Calculated properties

Rh_6 cluster on the hydroxylated (-111) surface of monoclinic HfO2 with 2.3 nm⁻² terminal OH and 2.3 nm⁻² bridging OH, unreacted on the surface by HSE06+D3(BJ)//r²SCAN+rVV10 (remark: the same calculation in r2SCAN+rVV10 missed its lab check) => energy of the heaped or upright form less the flat-lying form -1.55 eV
adsorbed Zn cluster of size n = 4 on Cu(111), unreacted on the surface by RPBE (remark: the same calculation in r2SCAN+rVV10 missed its lab check; a larger cell may hold a lower, longer shape) => energy of the heaped or upright form less the flat-lying form 0.12 eV
Ag_2/ML-MoSe2 (ML = monolayer), unreacted on the surface by rev-vdW-DF2 (remark: the same calculation in r2SCAN+rVV10 missed its lab check) => energy of the heaped or upright form less the flat-lying form 0.03 eV
Sb_3 on α-Al2O3(0001) with 15.3 μ-OH per nm² (hydroxylated surface), unreacted on the surface by PBEsol (remark: the same calculation in r2SCAN+rVV10 missed its lab check; the flat form isn't level) => energy of the heaped or upright form less the flat-lying form 0.54 eV